Computed values

RuMo3 [Pm-3n] by GGA-PBEsol → density of states within about 0.4 eV of the Fermi level 1.072 states/eV per atom
D022 TaPd3 [I4/mmm], Sc substituting for Pd (site 1 of 2), 1 in 27 by r²SCAN → density of states within about 0.4 eV of the Fermi level 0.445 states/eV per atom
Ir3RuCa2Si4 [P-4m2] by r²SCAN+SOC → density of states within about 0.4 eV of the Fermi level 0.427 states/eV per atom
face-centered cubic Au, substitutional Cd atom, site fraction 1/27 by r²SCAN (remark: doubtful) → density of states within about 0.4 eV of the Fermi level 0.306 states/eV per atom